First-principles data

| compound | space group | case | method | mean interatomic distance between germanium and its 9 nearest neighbouring atoms [angstrom] |
|---|---|---|---|---|
| Nb2TaSiGe | Pmc21, No. 26 | periodic 4/4 multilayer | DFT (r2SCAN) | 2.673 |